DFT results

crystal  symmetry  case  theory  result
Sr2ScPd7P3  I-4m2  substitutional Ba impurity at the Sr site (BaSr), 1 in 4  OFR2  density of states within about 0.4 eV of the Fermi level 0.429 states/eV per atom
SrScPt2In  I-4m2  neutral Pt vacancy (VPt), 25-atom cell  r²SCAN  density of states within about 0.4 eV of the Fermi level 0.642 states/eV per atom
Ni3Zn2B  C2/m  -  PBEsol  density of states within about 0.4 eV of the Fermi level 0.405 states/eV per atom
VNi6In  P4/mmm  neutral In-on-Ni antisite (next to 8 Ni and 4 V), 32-atom cell  HSE06  density of states within about 0.4 eV of the Fermi level 0.533 states/eV per atom
NbAu2  P6/mmm  substitutional Fe impurity at the Au site (FeAu), 1 in 18  r2SCAN+rVV10  density of states within about 0.4 eV of the Fermi level 0.416 states/eV per atom; spin polarisation near the Fermi level -25.22 %; largest spin moment on one atom 2.990 μB
Zr2TiSi2  P4/mbm  -  r2SCAN+SOC  density of states within about 0.4 eV of the Fermi level 0.812 states/eV per atom
Hf8Ni4As3P  Cm  -  OFR2  density of states within about 0.4 eV of the Fermi level 0.629 states/eV per atom
C15 TiCo2  -  substitutional Mg impurity at the Co site (MgCo), 1 in 16  r²SCAN  density of states within about 0.4 eV of the Fermi level 1.318 states/eV per atom
TaIr  Pmma  substitutional Nb impurity at the Ta site (NbTa) (site 2 of 2), 8.33% Nb  r²SCAN  density of states within about 0.4 eV of the Fermi level 0.731 states/eV per atom
Mg4AuZn3  R-3m  substitutional Ag impurity at the Au site (AgAu), 1 in 4  r2SCAN+SOC  density of states within about 0.4 eV of the Fermi level 0.283 states/eV per atom
ZrPt6Al  P4/mmm  neutral antisite Zr on the Pt sublattice (ZrPt) (next to 4 Al and 8 Pt), 32-atom cell  r²SCAN  density of states within about 0.4 eV of the Fermi level 0.331 states/eV per atom
MgYSc2Cu4  R-3m  -  HSE06  density of states within about 0.4 eV of the Fermi level 0.494 states/eV per atom
BaInAs  Pnma  P substituting for As, 25% P  r2SCAN+D3(BJ)-ATM  density of states within about 0.4 eV of the Fermi level 0.180 states/eV per atom
Sr2Mg5Si3  P4mm  neutral H interstitial, 30-atom cell  PBEsol  density of states within about 0.4 eV of the Fermi level 0.294 states/eV per atom
CaPt3B  Pm  neutral Ca vacancy (VCa), 30-atom cell  r2SCAN+SOC  density of states within about 0.4 eV of the Fermi level 0.375 states/eV per atom
Pd5CuGa6  C2/m  -  WC  density of states within about 0.4 eV of the Fermi level 0.292 states/eV per atom